Calculated properties

With r2SCAN with HSE06 band edges, we obtain for a H interstitial defect (H(i)) in double perovskite La2ZnPtO6 a zero-phonon line for hole capture in charge state -1 of 2.19 eV, a lattice relaxation energy for hole capture by the -1 charge state of 1.10 eV, a vertical emission energy for radiative hole capture by the -1 state of 1.09 eV and an emission FWHM at 300 K for hole capture in charge state -1 of 0.66 eV.
Calculations on a (011)-oriented Ba2Ca(HPO4)2(H2PO4)2 surface [P21/c, monoclinic] (BaHO2-terminated, with HO beneath, from the bulk band edges) with DFT (r2SCAN) yield a VBM depth below vacuum of 7.10 eV.
Calculations on a (100)-oriented SiSeS surface [P21/c, monoclinic] (Se-terminated, with S beneath, from the bulk band edges) with hybrid DFT (HSE06) yield a VBM depth below vacuum of 6.77 eV.
With r2SCAN+rVV10, we obtain for a (010)-oriented NaBr·2H2O surface [P21/c, monoclinic] (H-terminated, with O beneath) a calculated surface band gap of 4.96 eV.